Simulation summary

Q: What does r²SCAN give for a Ga atom (bonded to 4 O; 3.33 Å from the defect) at an O vacancy (charge +2; the missing O was bonded to 2 In and 2 Zn; nearest metals Zn at 2.3 Å, In at 2.5 Å, Zn at 3.1 Å, Ga at 3.3 Å and In at 3.3 Å) in low-density a-InGaZnO4 model with ρ = 5.24 g·cm⁻³ (remark: such values missed their lab check; a learned potential made the glass)?
A: The ⁷¹Ga quadrupole coupling constant (C_Q) is 13.7 MHz and the asymmetry η_Q of the quadrupole coupling tensor is 0.22.